DFT results

[RPBE//rev-vdW-DF2] reaction IrCp(CO)2(g) + 11/8 O2(g) → Ir(s) + 3/4 CpH(g) + 5/4 CO2(g) + 2 CO(g) + 1/4 H2O(g) (remark: this method missed its lab check, putting depositions too far uphill): electronic reaction energy = -4.35 eV, reaction free energy with each gas at 1 bar (200 °C) = -5.68 eV, reaction free energy with each gas at 1 bar (300 °C) = -5.94 eV, reaction free energy with each gas at 1 bar (400 °C) = -6.19 eV
[harmonic transition-state theory on rev-vdW-DF2] reaction HfI* → Hf* + I* on Si-terminated HfSi(210) (axes b < c < a) (remark: this method missed its lab check on barriers): log10 of the forward rate constant in s⁻¹ (200 °C) = 2.8, log10 of the forward rate constant in s⁻¹ (300 °C) = 4.7, log10 of the forward rate constant in s⁻¹ (400 °C) = 6.0, log10 of the backward rate constant in s⁻¹ (300 °C, per site at unit coverages) = 13.1